DFT-HSE06 run on monoclinic zirconium(IV) oxide, O self-interstitial, charge -1, spin 1/2, about C1 symmetry, nucleus: Zr with 8 O at 2.08 to 2.33 Å, 2.11 Å from the atom with the most spin (remark: this charge is never the stable one; the isotropic part is numerically unsure by about 3 MHz; the isotropic part lacks core polarization) finished: isotropic component of the ⁹¹Zr hyperfine tensor = 15.4 MHz
LDA on r2SCAN geometries run on indium monophosphide (InP) [P63mc], shear displacement of 1/3[-12-10] across the (10-10) slip plane, narrowly spaced planes, interplanar spacing 1.20 Å (remark: not checked against measurements) finished: unstable SFE with both in-plane and out-of-plane relaxation = 1588 mJ/m²